Calculated properties

Formula; Space group; Case; Theory; Result
In3AlO6; R3; +0.5% biaxial strain in the (11-20) plane; PBEsol; "strain-induced change in total energy 0.405 meV/atom; ⟨σ∥⟩ (tension positive) 1.376 GPa"
half-Heusler TiCoSb; F-43m; +2.4% uniaxial strain along [110]; r²SCAN; "strain-induced change in total energy 5.996 meV/atom; σ (uniaxial, tension positive) 4.776 GPa"
H2O3Si2; R-3, rhombohedral; +1.2% uniaxial strain along [0001]; PET-OMAD-S+D3(BJ) (machine-learned potential); "strain-induced change in total energy 0.087 meV/atom; σ (uniaxial, tension positive) 0.234 GPa"
Bi5Sb3; R3m, rhombohedral; +0.8% uniaxial strain along [11-20]; PBE; "strain-induced change in total energy 0.265 meV/atom; σ (uniaxial, tension positive) 0.396 GPa"
MoO9W2; Cmmm, orthorhombic; +1.6% biaxial strain in the (100) plane, other dimensions held; MACE-MPA-0 (machine-learned potential); "strain-induced change in total energy 10.54 meV/atom; ⟨σ∥⟩ (tension positive) 6.509 GPa"
nordenskiöldine (B2CaO6Sn); -; -1.5% biaxial strain in the (10-10) plane, other dimensions held; CHGNet 0.3.0 (machine-learned potential); "strain-induced change in total energy 3.735 meV/atom; ⟨σ∥⟩ (tension positive) -3.684 GPa"
CuPt-ordered InGaSb2; R3m; +2% uniaxial strain along [0001]; PET-OMAD-S (machine-learned potential); "strain-induced change in total energy 3.011 meV/atom; σ (uniaxial, tension positive) 1.504 GPa"
CeCu2Ge2; I4/mmm, tetragonal; +1.5% biaxial strain in the (001) plane; PET-OMat-S (machine-learned potential); "strain-induced change in total energy 2.870 meV/atom; ⟨σ∥⟩ (tension positive) 1.621 GPa"